First-principles data

| formula | space group | case | functional | result |
|---|---|---|---|---|
| Rh5In3(001) slab | Cmmm | - | the study of adsorption in the RPA (on RPBE's orbitals and structures) | E_top − E_other for CO (RPA, most favorable other site) -0.03 eV |
| InRh12Sb10Se13 | P1 | (-111) surface | r2SCAN+rVV10 | surface energy 1.16 J m⁻² |